Simulation summary

| formula | system | method | remark | result |
|---|---|---|---|---|
| alpha-cristobalite SiO$_{2}$ (101) surface carrying 4.9 × 10¹⁴ single silanols/cm² | band of the O-H stretch of hydrogen-bonded OH bonded to Si (2 modes per cell) at the reacting site before the step Hf-O-H* + GaMe3 → Hf-O-GaMe2* + CH4 (earlier: HfCl4 binds at O-H and loses Cl as HCl, then H2O replaces the grafted group's Cl with OH, releasing HCl (three times)), 1.6 nm² supercell | PBEsol | such values missed their lab check in r2SCAN+rVV10 | ω$_{harm}$ (intensity-weighted mean) 3069 1/cm |
| hydroxylated monoclinic HfO2(-111), with 2.3 terminal OH and 2.3 bridging OH per nm² | band of the Hf-O stretch of OH bonded to Hf (one mode per cell) at the reacting site before the step O-H* + TaCl5 → O-TaCl4* + HCl, 1.3 nm² cell | rev-vdW-DF2 | such values missed their lab check in r2SCAN+rVV10; less sure, as it couples to atoms that were held | ν̃_harm 517 1/cm |
| sapphire (Al$_{2}$O$_{3}$) | defect pair of substitutional magnesium on the aluminum site and substitutional carbon on the aluminum site, charge +3, C1 symmetry, local vibrational mode: the 2nd highest of 3 | HSE06 at r²SCAN's lattice | its lab check passed, but had no case like this; the ground state's spin is unsure | ν$_{harm}$ 1412 1/cm |
| Si(110) with adsorbed H covering the rest of the surface | band of the antisymmetric deformation of GeH3 bonded to Si (mixed with the antisymmetric deformation of GeH3 bonded to Ge; 2 modes per cell) at the reacting site after the step Ge2H6(g) → GeH3* + GeH3* (at two bonded surface atoms (bare Si and bare Ge)), 1.3 nm² supercell | PBEsol | the product may have lower forms | ω$_{harm}$ (intensity-weighted mean) 838 1/cm |
| (0001)-oriented β-Si$_{3}$N$_{4}$ with 6.0 NH$_{2}$ and 6.0 NH surface species per nm² | band of the rock of NH2 bonded to Si (mixed with the twist of NH2 bonded to Hf and Si; the higher in wavenumber of 2 such; one mode per cell) at the reacting site after the step N-H* + N-Hf(NH2)3* → (N)2Hf(NH2)2* + NH3 (earlier: HfCl4 binds at N-H and loses Cl as HCl, then NH3 replaces the grafted group's Cl with NH2, releasing HCl (three times)), 1.5 nm² supercell | r²SCAN+rVV10 | such values missed their lab check in r2SCAN+rVV10; the product may have lower forms | ν̃_harm 952 1/cm |
| a-InGaZnO$_{4}$ terminated by OH at an areal density of 6.9 nm⁻² | band of the Ga-O stretch of OH bonded to Ga and In (one mode per cell) at the reacting site before the step O-GaMe2* + H2O → O-GaMe(OH)* + CH4 (earlier: GaMe3 binds at O-H and loses Me as CH4), 1.2 nm² supercell | r²SCAN+rVV10 | such values missed their lab check in r2SCAN+rVV10; one small patch, and a learned potential made the glass; less sure, as it couples to atoms that were held | ν̃_harm 543 1/cm; harmonic frequency with H replaced by D 522 1/cm |
| clean Rh(111) | band of the umbrella of CH3 bonded to two Rh (one mode per cell) at the reacting site after the step OMe* → O* + CH3* (earlier: OMe is adsorbed alone), 1.0 nm² supercell | r²SCAN+rVV10 | such values missed their lab check in r2SCAN+rVV10; the product may have lower forms | ν̃_harm 1271 1/cm; harmonic frequency with H replaced by D 952 1/cm |
| hydroxylated (0001) surface of hexagonal La$_{2}$O$_{3}$ with 10.0 OH groups per square nanometer | gain peak (mostly the O-H stretch of hydrogen-bonded OH bonded to three La) in the infrared difference spectrum (after less before, reacting groups only, field normal to the surface, 20 cm-1 line width) of the step O-H* + O-HfCl3* → (O)2HfCl2* + HCl (earlier: HfCl4 binds at O-H and loses Cl as HCl), 1.2 nm² supercell | r²SCAN+rVV10 | such values missed their lab check in r2SCAN+rVV10; one of several forms of this termination; the product may have lower forms | ν̃_harm 3532 1/cm |